Calculated properties

amorphous HfO2 with 6.7 F per nm², surface Hf atom (bonded to 3 O and 3 F, and to O of the adsorbate; 2.6 Å below the adsorbate-free surface's top heavy atom) beside intact adsorbed HCOOH, coverage 0.84 per nm²
functional: PBEsol ΔSCF on r2SCAN+rVV10 geometries
remark: its lab check passed, but had no case like this; one small patch, and a learned potential made the glass; the surface is metastable, as it has a lower form; its calibration, in a metal, may not carry over; at best metastable, as a reacted form is lower; a bond of the surface opens; less sure for a transition metal in a compound
core-level Hf 4f7/2 binding energy (from the vacuum level of the adsorbate-free surface, calibrated to one measured line): 22.17 eV